Formula  Symmetry  Case  Method  Remark  Result
titanium orthosilicate (TiSiO₄)  F-43m  -  PBE0  -  calculated minimum direct band gap 6.765 eV
stannite InZn₂CuS₄  -  +0.8% uniaxial strain along [110]  DFT-HSE06  -  average lateral strain -0.241 %
LaCaBa₁₀  I4/mmm  -2% biaxial strain in the (100) plane  MACE-MPA-0 (machine-learned potential)  -  average volume per atom 56.1 Å3/atom
ScFrSe₂  P6₃/mmc  -  SG4  -  bulk modulus B0 42 GPa
MoTiCN  P31m  on the lattice of HfMoCN  DFT-HSE06  -  N(E) within ~0.4 eV of EF 0.378 states/eV per atom
TaTi₂C₃  Immm  -  r²SCAN+SOC  -  average volume per atom 10.5 Å3/atom
B31 nickel monosilicide  -  +2.25% uniaxial strain along [010], other dimensions held  SOGGA  -  N(E) within ~0.2 eV of EF 0.249 states/eV per atom; E_strained − E_unstrained 4.831 meV/atom; uniaxial normal stress (compression negative) 5.990 GPa
Zn₃CdTe₄  Amm2  -  DFT-PBEsol  doubtful  direction-averaged optical dielectric constant 9.131; isotropically averaged refractive index n(λ → ∞) 3.022
Ru₃Mo₂  I4/mmm  -  r²SCAN+SOC  -  N(E) within ~0.2 eV of EF 1.109 states/eV per atom
AgW₅  Cmmm  -  DFT-r2SCAN  without LO-TO splitting  ω_max(Γ) 205 cm⁻¹
ZnSnMg₄O₆  C2/m  -  DFT-HSE06  -  average volume per atom 10.6 Å3/atom
Ca3MgO4  Cmmm  -0.8% uniaxial strain along [001]  rigid-ion Morse (force field)  -  E_strained − E_unstrained 0.364 meV/atom; uniaxial normal stress (compression negative) -1.157 GPa
strontium pyrotantalate (Sr₂Ta₂O₇)  C2/m  -  DFT-r2SCAN  -  formation energy -3.22 eV per atom
Y2CuZnP2O2  P-4m2  on the lattice of Y2CuZnAs2O2  DFT-PBEsol  -  calculated VBM–CBM gap 0.00 eV
GaRu₄Sr₂GeAs₂  Amm2  -  DFT-r2SCAN  -  N(E) within ~0.4 eV of EF 0.470 states/eV per atom; maximum phonon frequency at Γ (simulation cell) 279.1 cm⁻¹; E_mix (ref. SrRu₂GeAs and SrRu₂GaAs, both I4mm) -1.638 meV/atom
Al₂BeSiN₄  I-42m  -  DFT-r2SCAN  -  average volume per atom 9.4 Å3/atom
Li₇RbO₄  P-43m  -  DFT-PBEsol  -  average volume per atom 10.5 Å3/atom
FeGa2S4  P-3m1  -  DFT-HSE06  doubtful: it includes the strain energy of another functional's geometry  formation energy -0.66 eV per atom
ScZrSi₂Bi₂  P4mm  -  DFT-PBEsol  -  average volume per atom 21.2 Å3/atom
Ag₂ScY  P4/mmm  -  DFT-PBEsol  -  bulk modulus B0 82 GPa
Ta2NiAl3  R-3m  -  DFT-PBEsol  -  N(E) within ~0.2 eV of EF 0.527 states/eV per atom; Hill-averaged shear modulus GH 127.1 GPa; Young's modulus (Voigt–Reuss–Hill average) 308.9 GPa; elastic tensor component C11 340.1 GPa; elastic tensor component C12 83.14 GPa; elastic tensor component C13 102.8 GPa
TiWSi₃C₅  P3m1  -1.6% uniaxial strain along [11-20]  SCAN+rVV10  -  average volume per atom 11.3 Å3/atom
SrBaO4  C2  on the lattice of SrCaO4  DFT-PBEsol  doubtful: this method may have relaxed the cell to another structure than the given one; without LO-TO splitting  ω_max(Γ) 992 cm⁻¹
LaRhP  P63/mmc  -  DFT-PBEsol  -  elastic tensor component C44 36.84 GPa; direction-averaged Drude plasma frequency 4.501 eV; unscreened plasma energy in the basal plane 5.224 eV; ħω_p,c 2.489 eV; orientation-averaged ρλ product 11.57 10⁻¹⁶ Ω m²; in-plane ρ0 × λ (⊥ c) 9.360 10⁻¹⁶ Ω m²
YNaAs₂O₇  C2  +2% uniaxial strain along [100], other dimensions held  HSE06+BSE  -  binding energy of the lowest zero-momentum exciton 1.247 eV; energy of the lowest optically active exciton 4.578 eV; index of refraction at 589 nm (excitons included) 1.804
NiV  Pm-3m  -  DFT-HSE06  -  calculated VBM–CBM gap 0.00 eV
Ti4BN3  Pm-3m  -  r²SCAN+SOC  -  N(E) within ~0.2 eV of EF 0.344 states/eV per atom
HfNH  F-43m  -  rev-vdW-DF2  -  average volume per atom 9.9 Å3/atom
Ga₂Zn  Fm-3m  -  DFT-r2SCAN  -  direction-averaged Drude plasma frequency 9.251 eV; orientation-averaged ρλ product 8.007 10⁻¹⁶ Ω m²
YbK₂Cl₄  I4/mmm  -  DFT-PBEsol  -  formation energy -2.11 eV per atom
Ti2InAl3  Cmmm  -  DFT-r2SCAN  -  N(E) within ~0.2 eV of EF 0.408 states/eV per atom; direction-averaged Drude plasma frequency 3.849 eV; orientation-averaged ρλ product 18.38 10⁻¹⁶ Ω m²
Al₂Mg₂Se₃Te₂  P-3m1  -  HSE06+D3  -  calculated VBM–CBM gap 2.65 eV